First-principles data

Within MACE-MPA-0 (machine-learned potential), Ta3Cu2 (space group I4/mmm) is found to have a frequency of the lowest Γ-point optical mode (negative values denote imaginary frequencies) of 79.86 cm^-1.